Computed values

potassium amidozincate (space group P-1), electrons; HSE06 with spin–orbit coupling; Seebeck coefficient S at T = 300 K and doping concentration 1e+18 cm⁻³ -391 μV K⁻¹; Seebeck coefficient S at T = 300 K and doping concentration 1e+19 cm⁻³ -201 μV K⁻¹; Seebeck coefficient S at T = 300 K and doping concentration 1e+20 cm⁻³ -63 μV K⁻¹
ZrAg3F7 (space group Cm), holes; r2SCAN with spin–orbit coupling (remark: The holes are so heavy that they may hop rather than move in bands, which the calculation assumes); Seebeck coefficient S at T = 300 K and doping concentration 1e+18 cm⁻³ 798 μV K⁻¹; Seebeck coefficient S at T = 300 K and doping concentration 1e+19 cm⁻³ 600 μV K⁻¹; Seebeck coefficient S at T = 300 K and doping concentration 1e+20 cm⁻³ 402 μV K⁻¹; Seebeck coefficient S at T = 300 K and doping concentration 1e+21 cm⁻³ 204 μV K⁻¹
chalcopyrite GaAs0.5P0.5 (space group I-42d), electrons; r2SCAN with spin–orbit coupling; Seebeck coefficient S at T = 300 K and doping concentration 1e+18 cm⁻³ -475 μV K⁻¹; Seebeck coefficient S at T = 300 K and doping concentration 1e+19 cm⁻³ -286 μV K⁻¹; Seebeck coefficient S at T = 300 K and doping concentration 1e+20 cm⁻³ -138 μV K⁻¹; Seebeck coefficient S at T = 300 K and doping concentration 1e+21 cm⁻³ -47 μV K⁻¹
chromium diphosphide (space group C2/m), holes; r2SCAN with spin–orbit coupling (remark: The undoped crystal's own electrons and holes change the coefficient by 10 μV/K or more up to 10²¹ per cm³ at 300 K, up to 10²¹ at 600 K and up to 10²¹ at 900 K, and the second set's often at heavier doping and lower temperature too. Those values hang on the overlap, and on giving electrons and holes the same relaxation time. r2SCAN can close a real gap. HSE06 gives these bands no gap); Seebeck coefficient S at T = 300 K and doping concentration 1e+18 cm⁻³ 11 μV K⁻¹; Seebeck coefficient S at T = 300 K and doping concentration 1e+19 cm⁻³ 11 μV K⁻¹; Seebeck coefficient S at T = 300 K and doping concentration 1e+20 cm⁻³ 10 μV K⁻¹; Seebeck coefficient S at T = 300 K and doping concentration 1e+21 cm⁻³ 8 μV K⁻¹
magnesium boron nitride (space group P4/mmm), electrons; HSE06 with spin–orbit coupling; Seebeck coefficient S at T = 300 K and doping concentration 1e+18 cm⁻³ -355 μV K⁻¹; Seebeck coefficient S at T = 300 K and doping concentration 1e+19 cm⁻³ -170 μV K⁻¹; Seebeck coefficient S at T = 300 K and doping concentration 1e+20 cm⁻³ -50 μV K⁻¹
Ba3Ir(CN)3 (space group P63/m), holes; HSE06 with spin–orbit coupling; Seebeck coefficient S at T = 300 K and doping concentration 1e+18 cm⁻³ 687 μV K⁻¹; Seebeck coefficient S at T = 300 K and doping concentration 1e+19 cm⁻³ 489 μV K⁻¹; Seebeck coefficient S at T = 300 K and doping concentration 1e+20 cm⁻³ 290 μV K⁻¹; Seebeck coefficient S at T = 300 K and doping concentration 1e+21 cm⁻³ 93 μV K⁻¹
TiBa2Se3S (space group Immm), electrons; HSE06 with spin–orbit coupling; Seebeck coefficient S at T = 300 K and doping concentration 1e+18 cm⁻³ -427 μV K⁻¹; Seebeck coefficient S at T = 300 K and doping concentration 1e+19 cm⁻³ -230 μV K⁻¹; Seebeck coefficient S at T = 300 K and doping concentration 1e+20 cm⁻³ -53 μV K⁻¹
dithallium tritelluride (space group C2/c), holes; r2SCAN with spin–orbit coupling (remark: The undoped crystal's own electrons and holes change the coefficient by 10 μV/K or more up to 10¹⁸ per cm³ at 600 K and up to 10¹⁹ at 900 K, and the second set's often at heavier doping and lower temperature too. Those values, of which some even have their sign reversed, hang on the gap, and on giving electrons and holes the same relaxation time. r2SCAN usually makes a gap too narrow. HSE06 gives these bands a gap of 0.68 eV); Seebeck coefficient S at T = 300 K and doping concentration 1e+18 cm⁻³ 494 μV K⁻¹; Seebeck coefficient S at T = 300 K and doping concentration 1e+19 cm⁻³ 302 μV K⁻¹; Seebeck coefficient S at T = 300 K and doping concentration 1e+20 cm⁻³ 156 μV K⁻¹; Seebeck coefficient S at T = 300 K and doping concentration 1e+21 cm⁻³ 63 μV K⁻¹